Calculated properties

When rhombohedral F₆GaTl (space group R3̄) is calculated with TPSSh, the calculated widest gap near the Fermi level is 4.273 eV and the calculated gap between filled and empty levels is 4.273 eV.
When a neutral H interstitial defect in triclinic BBiS₄Sr (space group P1̄) (supercell size: 28 atoms) is calculated with DFT (PBEsol), the calculated widest gap near the Fermi level is 1.401 eV and the calculated gap between filled and empty levels is 0.000 eV.
When neutral P on the Sb site in trigonal Al₆As₃P₂Sb (space group P3m1) (supercell size: 48 atoms) is calculated with RS-DDH, the calculated widest gap near the Fermi level is 1.528 eV and the calculated gap between filled and empty levels is 1.528 eV.
When trigonal Bi₂Sb₄Se₃Te₆ (space group P3m1) is calculated with r2SCAN+rVV10, the calculated widest gap near the Fermi level is 0.269 eV and the calculated gap between filled and empty levels is 0.269 eV.
When Sn-site Al (site 2 of 3) in monoclinic HfS₅Se₃Sn₃ (space group Pm) (1 out of 9) is calculated with HSE06+D3(BJ), the calculated widest gap near the Fermi level is 0.772 eV and the calculated gap between filled and empty levels is 0.000 eV.
We ran r2SCAN+D3(BJ) on Bi-site Ge in monoclinic Ba₂BiLuO₆ (space group C2/m) (1 out of 4) and found that its calculated widest gap near the Fermi level is 2.191 eV and its calculated gap between filled and empty levels is 0.000 eV.
When Nb-site Fe in cation-ordered rock-salt Li₃NbO₄ (1 out of 4) is calculated with HSE06 hybrid DFT, the calculated widest gap near the Fermi level is 3.202 eV, the calculated gap between filled and empty levels is 3.202 eV, the net spin moment of the cell is 3 μB and the largest spin moment on one atom is 2.610 μB.
We ran r2SCAN+SOC on Ge-site In (site 1 of 3) in monoclinic Ge₅Ni₂Pt₃Ti₅ (space group C2) (1 out of 10) and found that its calculated widest gap near the Fermi level is 0.655 eV and its calculated gap between filled and empty levels is 0.000 eV.
When monoclinic Ca₆OSi₂ (space group P2₁/c) is calculated with GW (G₀W₀@PBEsol), the calculated widest gap near the Fermi level is 0.810 eV and the calculated gap between filled and empty levels is 0.810 eV.
As measured, undoped Cu2S4SiZn (wurtz-stannite, Pmn21) has a band gap of 2.97 eV (300 K, indirect). When Zn-site Cd in wurtz-stannite Cu₂S₄SiZn (1 out of 4) is calculated with r2SCAN+D3(BJ), the calculated widest gap near the Fermi level is 1.778 eV and the calculated gap between filled and empty levels is 1.778 eV.
When Ta-site In in wolframite-type O₄ScTa (1 out of 8) is calculated with GW (G₀W₀@HSE06), the calculated widest gap near the Fermi level is 3.682 eV and the calculated gap between filled and empty levels is 2.540 eV.
When Sr2Zn3O5 (space group Immm) is calculated with DFT (PBEsol), the calculated widest gap near the Fermi level is 0.526 eV and the calculated gap between filled and empty levels is 0.526 eV.
When neutral Sb on the As site (site 2 of 3) in triclinic ordered Ga₀.₅Al₀.₅As₀.₅Sb₀.₅ (space group P1) (supercell size: 36 atoms) is calculated with MN12-SX, the calculated widest gap near the Fermi level is 1.167 eV and the calculated gap between filled and empty levels is 1.167 eV.
In the lab, undoped B4Li2O7 (I41cd) shows an optical gap of 7.3 eV (absorption edge). When O-site F (site 3 of 4) in tetragonal B₄Li₂O₇ (space group I4₁cd) (1 out of 28) is calculated with HSE06 hybrid DFT, the calculated widest gap near the Fermi level is 3.734 eV, the calculated gap between filled and empty levels is 2.856 eV, the net spin moment of the cell is 1 μB and the largest spin moment on one atom is 0.146 μB.
In the lab, LuO4V (I41/amd) shows a band gap of 3.8 eV (single crystal). When monoclinic LuO₄V (space group C2/c) is calculated with HSE06 hybrid DFT, the calculated widest gap near the Fermi level is 4.134 eV and the calculated gap between filled and empty levels is 4.134 eV.
When Ti-site vanadium in tetragonal GaPt₂SbTi₂ (space group I4̄2d) (1 out of 8) is calculated with DD-r2SCANH, the calculated widest gap near the Fermi level is 0.686 eV, the calculated gap between filled and empty levels is 0.686 eV, the net spin moment of the cell is 1 μB and the largest spin moment on one atom is 1.693 μB.
We ran HSE06+D3(BJ) on Se-site Te (site 1 of 3) in monoclinic ordered Hf₀.₅Ti₀.₅S₁.₂₅Se₀.₇₅ (space group Pm) (1 out of 6) and found that its calculated widest gap near the Fermi level is 0.351 eV and its calculated gap between filled and empty levels is 0.351 eV.
We ran DD-PBE0 on a neutral Ga-on-Te antisite in MgGaAlSe3Te (space group P1) (35-atom cell) and found that its calculated widest gap near the Fermi level is 1.340 eV, its calculated gap between filled and empty levels is 1.340 eV, its net spin moment of the cell is 1 μB and its largest spin moment on one atom is 0.204 μB.
When trigonal AgS₂Y (space group P3m1) is calculated with HSE06 hybrid DFT, the calculated widest gap near the Fermi level is 3.152 eV and the calculated gap between filled and empty levels is 3.152 eV.
When neutral Al on the Ga site in monoclinic AlGa₂In₃Sb₆ (space group P2) (supercell size: 24 atoms) is calculated with HISS, the calculated widest gap near the Fermi level is 0.980 eV and the calculated gap between filled and empty levels is 0.980 eV.
We ran BEEF-vdW on triclinic ordered Cd₀.₇₅Hg₀.₂₅S (space group P1) and found that its calculated widest gap near the Fermi level is 0.819 eV and its calculated gap between filled and empty levels is 0.819 eV.
We ran DSH on O-site F (site 4 of 6) in monoclinic AlNbO₄ (space group P2) (1 out of 24) (remark: doubtful) and found that its calculated widest gap near the Fermi level is 4.217 eV.
We ran HSE06 hybrid DFT on a 2D sheet of MoSe₄Zr and found that its calculated widest gap near the Fermi level is 0.846 eV and its calculated gap between filled and empty levels is 0.846 eV.
We ran DFT (PBEsol) on Al3AsSb2 (space group I-4m2) and found that its calculated widest gap near the Fermi level is 0.890 eV and its calculated gap between filled and empty levels is 0.890 eV.
Experiment gives BeSe (F-43m) a band gap of 4.3 eV (adamantine, 300 K). When zinc-blende BeSe (space group F-43m) is calculated with HSE06 hybrid DFT, the calculated widest gap near the Fermi level is 3.494 eV and the calculated gap between filled and empty levels is 3.494 eV.
Experiment gives SSn (Pnma) a band gap of 1.1 eV (herzenbergite, indirect). We ran HSE06 hybrid DFT on alpha-SSn and found that its calculated widest gap near the Fermi level is 1.335 eV and its calculated gap between filled and empty levels is 1.335 eV.
We ran HSE03 on a neutral vacancy on the Ca sublattice (site 2 of 2) in monoclinic AgCa₂Se₄Y (space group P2/m) (supercell size: 32 atoms) and found that its calculated widest gap near the Fermi level is 0.786 eV and its calculated gap between filled and empty levels is 0.053 eV.
When a neutral vacancy on the As sublattice in monoclinic As₂BaMnO₈ (space group C2/m) (supercell size: 36 atoms) is calculated with r2SCAN+rVV10 (remark: not the ground state; doubtful), the calculated widest gap near the Fermi level is 0.896 eV and the calculated gap between filled and empty levels is 0.896 eV.
When tetragonal C₅Si₄Ti (space group I4̄) is calculated with DD-RSH-CAM, the calculated widest gap near the Fermi level is 2.812 eV and the calculated gap between filled and empty levels is 2.812 eV.
When In-site Y in thortveitite-type In₂O₇Si₂ (1 out of 8) is calculated with r2SCAN meta-GGA, the calculated widest gap near the Fermi level is 3.763 eV and the calculated gap between filled and empty levels is 3.763 eV.
When a neutral Hf vacancy (site 2 of 2) in BaSr2Hf3O9 (space group P4/mmm) (30-atom cell) is calculated with DFT (PBEsol), the calculated widest gap near the Fermi level is 3.273 eV and the calculated gap between filled and empty levels is 0.000 eV.
We ran HSE06 hybrid DFT on a neutral vacancy on the Cu sublattice in tetragonal CuMnSe₂Tl (space group I4̄m2) (supercell size: 25 atoms) (remark: not the ground state) and found that its calculated widest gap near the Fermi level is 1.260 eV, its calculated gap between filled and empty levels is 0.000 eV, its net spin moment of the cell is 24 μB and its largest spin moment on one atom is 4.408 μB.